Computed values

At the GGA-PBEsol level, AlFe3Ti2 in R-3m shows a density of 6.26 g/cm³, an energy above competing phases of 109 meV/atom and a states at Fermi level of 0.67 per eV per atom.

At the r²SCAN level, FeSi-type AlPt shows a density of 12.70 g/cm³, an energy above competing phases of -82 meV/atom, a cohesive energy of 5.75 eV/atom and a states at Fermi level of 0.14 per eV per atom. Experimentally, it has a density of 12.8 g/cm³ (X-ray).

At the r²SCAN level, GaNaTe2 in I4/mcm shows a density of 4.96 g/cm³, an energy above competing phases of 8 meV/atom and a cohesive energy of 2.83 eV/atom.

At the r²SCAN+rVV10 level, Ga2SiTe5 in I-42d shows a density of 5.33 g/cm³, an energy above competing phases of 21 meV/atom and a cohesive energy of 3.18 eV/atom.

According to r²SCAN, ordered ScSn0.5Ge0.5 in P2_1/m has a density of 5.47 g/cm³, an energy above competing phases of 34 meV/atom, a cohesive energy of 4.56 eV/atom and a states at Fermi level of 0.51 per eV per atom.

At the r²SCAN+rVV10 level, NbYF6 in P-1 shows a density of 4.57 g/cm³, an energy above competing phases of 58 meV/atom and a cohesive energy of 5.84 eV/atom.

At the r²SCAN level, Pa3Si in Pm-3n shows a density of 12.74 g/cm³, an energy above competing phases of 320 meV/atom, a cohesive energy of 5.95 eV/atom and a states at Fermi level of 1.80 per eV per atom.

According to r²SCAN, PdNi3 in P6_3/mmc has a density of 9.97 g/cm³, an energy above competing phases of 80 meV/atom, a cohesive energy of 4.44 eV/atom and a states at Fermi level of 1.28 per eV per atom.

According to r²SCAN, Co3Ni4 in I4/mmm has a density of 9.22 g/cm³, an energy above competing phases of 19 meV/atom, a cohesive energy of 4.69 eV/atom and a states at Fermi level of 0.88 per eV per atom.

According to r²SCAN, Ba3IrO6 in I4/m has a density of 7.06 g/cm³, an energy above competing phases of -1 meV/atom and a cohesive energy of 5.26 eV/atom.

At the r²SCAN level, Rb2NiSe3 in Pnma shows a density of 4.32 g/cm³.

According to r²SCAN+U, Ca5MgFe4C14O40 in P1 has a density of 2.79 g/cm³ and an energy above competing phases of 13 meV/atom.

At the r²SCAN level, GaCuO3 in C2/m shows a density of 5.83 g/cm³, an energy above competing phases of 80 meV/atom and a cohesive energy of 4.33 eV/atom.

At the r²SCAN+rVV10 level, ZrPb2O5 in P2_1/c shows a density of 8.44 g/cm³, an energy above competing phases of 32 meV/atom and a cohesive energy of 5.42 eV/atom.

According to r²SCAN+U+rVV10, Bi2Co2O5 in Pba2 has a density of 8.51 g/cm³ and an energy above competing phases of 78 meV/atom.

According to r²SCAN, Tc4Li2O9 in C2/c has a density of 5.94 g/cm³, an energy above competing phases of 78 meV/atom and a cohesive energy of 5.31 eV/atom.

According to r²SCAN, MoSi in P4/nmm has a density of 7.40 g/cm³, an energy above competing phases of 57 meV/atom, a cohesive energy of 5.52 eV/atom and a states at Fermi level of 0.30 per eV per atom.

According to r²SCAN+rVV10, AgCu2P2 in P1 has a density of 6.43 g/cm³, an energy above competing phases of 69 meV/atom, a cohesive energy of 3.75 eV/atom and a states at Fermi level of 0.22 per eV per atom.

At the r²SCAN+rVV10 level, CoBiYS5 in P2_1 shows a density of 5.32 g/cm³, an energy above competing phases of 96 meV/atom and a cohesive energy of 4.40 eV/atom.

At the r²SCAN level, Mn2Mg3N4 in P2/m shows a density of 3.91 g/cm³, an energy above competing phases of 179 meV/atom, a cohesive energy of 4.07 eV/atom and a states at Fermi level of 0.19 per eV per atom.

According to r²SCAN, TaZrSc2N5 in P1 (non-spin-polarized) has a density of 6.38 g/cm³ and a cohesive energy of 6.83 eV/atom.

At the r²SCAN+U level, SrLaFeReO6 in P4/mmm shows a density of 7.54 g/cm³ and an energy above competing phases of 69 meV/atom.

According to r²SCAN+rVV10, ScMgCl4 in P2/m has a density of 2.58 g/cm³, an energy above competing phases of 37 meV/atom and a cohesive energy of 4.08 eV/atom.

According to r²SCAN+U, FeRhO3 in P63/mmc has a density of 6.36 g/cm³ and an energy above competing phases of 46 meV/atom.